* amorphous InGaZnO₄, In atom (neighbours O at 2.06, 2.07, 2.11 and 2.64 Å; nearest metal Ga at 3.28 Å; 1.91 Å from the defect) with the most spin in its sphere at an O vacancy (charge +1; the missing O was bonded to 2 In and 1 Ga; nearest metals In at 1.9 Å, In at 2.0 Å, Ga at 2.6 Å, Ga at 2.7 Å and In at 3.5 Å): HSE06 on r2SCAN geometries (remark: a learned potential made the glass) s-orbital spin population in the atom's PAW sphere 0.104 electrons, l = 1 projected spin population in the atom's PAW augmentation sphere 0.071 electrons, spin-up minus spin-down d occupation in the atom's PAW sphere 0.004 electrons